Computed values

CoTaHf (Ima2) by r2SCAN -> interband ε2 (0.5 eV) 117, interband ε2 (0.75 eV) 73, interband ε2 (1 eV) 51, interband ε2 (1.25 eV) 42, interband ε2 (1.5 eV) 35, interband ε2 (2 eV) 27